Simulation summary

In5N2PSbAs (space group Cm, monoclinic)
functional: WC
density of states within about 0.4 eV of the Fermi energy: 0.123 states/eV per atom

Zr3Te4 (space group R-3m, rhombohedral)
functional: r2SCAN+rVV10
density of states within about 0.2 eV of the Fermi energy: 0.642 states/eV per atom